DFT (PBEsol) run on Sn14SiC (space group I-42m) finished: N(E) within ~0.4 eV of EF = 0.200 states/eV per atom, alloy formation enthalpy from the P-4m2 parent compounds Sn7Si and Sn7C = -20.26 meV atom⁻¹
LDA+U run on NpOSe (space group P4/nmm), arsenic on the selenium site (AsSe), substituted fraction x = 1/8 (remark: doubtful) finished: N(E) within ~0.4 eV of EF = 0.474 states/eV per atom, spin polarization near the Fermi level = 31.65 %
r2SCAN meta-GGA run on Pt5ZnAs (space group P4/mmm), phosphorus on the arsenic site (PAs), substituted fraction x = 1/4 finished: N(E) within ~0.4 eV of EF = 0.431 states/eV per atom
MS1 run on HfZr2TiN2 (space group Amm2), S substituting for N (next to 2 Hf, 2 Ti and 2 Zr), 1 in 8 finished: N(E) within ~0.4 eV of EF = 0.467 states/eV per atom
GAM run on Ta4Cr2C3 (space group P3m1), tungsten on the tantalum site (WTa) (site 4 of 4), substituted fraction x = 1/16 finished: N(E) within ~0.4 eV of EF = 0.455 states/eV per atom
DFT-LDA run on SrMo15 (space group R-3m), far pair finished: N(E) within ~0.4 eV of EF = 0.676 states/eV per atom
DFT-LDA run on Ti2MoSi2 (space group P4/mbm) finished: N(E) within ~0.4 eV of EF = 0.525 states/eV per atom
r2SCAN meta-GGA run on ordered In0.6Ga0.4Te (space group C2/m), neutral tellurium on the indium site (TeIn) (site 2 of 2), supercell of 30 atoms finished: N(E) within ~0.4 eV of EF = 0.405 states/eV per atom
DFT (PBEsol) run on B2 CoGa (space group Pm-3m), Na substituting for Ga, 1 in 16 finished: N(E) within ~0.4 eV of EF = 0.530 states/eV per atom
DFT (PBEsol) run on CaPdRhGe2 (space group I-4m2) finished: N(E) within ~0.4 eV of EF = 0.525 states/eV per atom
r2SCAN meta-GGA run on TiAu2Cu (space group P4/mmm), palladium on the gold site (PdAu), substituted fraction x = 1/16 finished: N(E) within ~0.4 eV of EF = 0.511 states/eV per atom, spin polarization near the Fermi level = 25.33 %, total magnetic moment per cell = 6.743 μB, maximum local spin moment = 0.751 μB
vdW-DF3-opt1 run on NaBaTa2O6 (space group C2/m), sulfur on the oxygen site (SO) (site 2 of 2), substituted fraction x = 1/18 finished: N(E) within ~0.4 eV of EF = 0.179 states/eV per atom
optB88-vdW run on FeSi (space group Pm-3m), V substituting for Si, 1 in 16 (remark: doubtful: the average over energy may be far from the value at the Fermi level itself, and can even change the other way) finished: N(E) within ~0.4 eV of EF = 0.674 states/eV per atom
HSE06 hybrid DFT run on Pt6Zn8Al (space group R-3), neutral C interstitial, 30-atom cell finished: N(E) within ~0.4 eV of EF = 0.295 states/eV per atom
optB88-vdW run on Zr4NbC5 (space group R-3m), neutral C vacancy (site 2 of 3), 30-atom cell finished: N(E) within ~0.4 eV of EF = 0.255 states/eV per atom
DFT (PBEsol) run on FeIr3 (space group Pm-3m) finished: N(E) within ~0.4 eV of EF = 1.203 states/eV per atom, spin polarization near the Fermi level = 3.12 %
HSE06 hybrid DFT run on CaYAgCu (space group F-43m), neutral silver on the calcium site (AgCa), supercell of 32 atoms finished: N(E) within ~0.4 eV of EF = 0.614 states/eV per atom
HSE12 run on ordered PdNiGe0.5Si0.5 (space group P4mm) finished: N(E) within ~0.4 eV of EF = 0.118 states/eV per atom
r2SCAN meta-GGA run on Ga6Al2N7P (space group P3m1), arsenic on the nitrogen site (AsN) (site 3 of 7), doped with 3.57% arsenic finished: N(E) within ~0.4 eV of EF = 0.036 states/eV per atom
rMS-RPBEl run on InGe6Te8 (space group R-3) finished: N(E) within ~0.4 eV of EF = 0.356 states/eV per atom
DFT (PBEsol) run on Th2Pd2In (space group P4/mbm) finished: N(E) within ~0.4 eV of EF = 0.706 states/eV per atom
r2SCAN meta-GGA run on Pd5CuIn2 (space group Pbam) finished: N(E) within ~0.4 eV of EF = 0.346 states/eV per atom
DFT (PBEsol) run on Ti2TaW2N5 (space group P3m1), neutral Ta vacancy, 40-atom cell finished: N(E) within ~0.4 eV of EF = 0.429 states/eV per atom
r2SCAN meta-GGA run on ScPdAuCu (space group I-4m2), silver on the palladium site (AgPd), substituted fraction x = 1/8 finished: N(E) within ~0.4 eV of EF = 0.377 states/eV per atom
DFT (PBEsol) run on Nb4MoCN4 (space group P3m1), neutral nitrogen on the carbon site (NC), supercell of 40 atoms finished: N(E) within ~0.4 eV of EF = 0.171 states/eV per atom
mBEEF run on ordered Sn0.25Ge0.75Te (space group Amm2) finished: N(E) within ~0.4 eV of EF = 0.260 states/eV per atom
HSE06 hybrid DFT run on TaNb3Au8 (space group Immm) finished: N(E) within ~0.4 eV of EF = 0.235 states/eV per atom, alloy formation enthalpy from the P6/mmm parent compounds NbAu2 and TaAu2 = -2.866 meV atom⁻¹
r2SCAN meta-GGA run on La6As2P3S (space group C2/m), neutral As vacancy, 36-atom cell finished: N(E) within ~0.4 eV of EF = 0.346 states/eV per atom
r2SCAN+SOC run on YWC2 (space group Pnma), S substituting for C (next to 2 W), 1 in 16 finished: N(E) within ~0.4 eV of EF = 0.297 states/eV per atom
r2SCAN meta-GGA run on La2IrAgZn (space group P-1), neutral silver on the iridium site (AgIr), supercell of 30 atoms finished: N(E) within ~0.4 eV of EF = 0.697 states/eV per atom
r2SCAN meta-GGA run on Ti5Se4 (space group I4/m), Bi substituting for Ti (7-fold site), 10% Bi finished: N(E) within ~0.4 eV of EF = 0.681 states/eV per atom
DFT (PBEsol) run on WRu12 (space group Im-3), Mn substituting for Ru, 1 in 24 finished: N(E) within ~0.4 eV of EF = 1.105 states/eV per atom, spin polarization near the Fermi level = 0.15 %, total magnetic moment per cell = 1.983 μB, maximum local spin moment = 2.098 μB